When gaseous NO3⁻ (singlet, anion of: the neutral radical of the nitrato ligand) is calculated with ωB97X-D3(BJ), the N-O bond length is 1.250 Å.